With DFT-HSE06, we obtain for Al-site Ru in AlN (charge 0, spin 1/2, about C1 symmetry, nucleus: Al with 4 N at 1.88 to 1.90 Å, 3.13 Å from the atom with the most spin) a ²⁷Al CQ of -1.69 MHz, a nuclear quadrupole coupling asymmetry η of 0.59, a site spin magnetisation (Voronoi-cell integration) of 0.002 electrons, a spin-up minus spin-down s occupation in the atom's PAW sphere of 0.001 electrons and a net p-electron spin within the atom's projector augmented-wave sphere of 0.001 electrons.